We ran r2SCAN+rVV10 on the (213̄0)-oriented 180° domain wall in LiI with the wurtzite structure (an IDB* with a kink every 2½ cells, whose step moves those kinks, at +3% biaxial strain across the polar axis) and found that its mean bond length of Li (inside a domain) is 2.785 Å, its mean bond length of Li (at the wall) is 2.788 Å and its mean bond length of Li (at the moving wall's transition state) is 2.784 Å.
We ran r2SCAN+rVV10 on the (112̄0) 180° domain boundary of R3c LiNb₀.₅₀₀Ta₀.₅₀₀O₃ (the Y wall, one random arrangement of 220 sites) and found that its mean bond length of Li (inside a domain) is 2.137 Å, its mean bond length of Nb (inside a domain) is 1.998 Å, its mean bond length of Ta (inside a domain) is 1.993 Å, its mean bond length of Li (at the wall) is 2.152 Å, its mean bond length of Nb (at the wall) is 1.989 Å and its mean bond length of Ta (at the wall) is 1.985 Å.
We ran r2SCAN+rVV10 on the 180° domain wall on (10-10) in R3c LiNbO3 (the X wall, at -3% biaxial strain across the polar axis) and found that its mean bond length of Li (inside a domain) is 2.073 Å, its mean bond length of Nb (inside a domain) is 1.995 Å, its mean bond length of Li (at the wall) is 2.087 Å, its mean bond length of Nb (at the wall) is 1.983 Å, its mean bond length of Li (at the moving wall's transition state) is 2.071 Å and its mean bond length of Nb (at the moving wall's transition state) is 1.982 Å.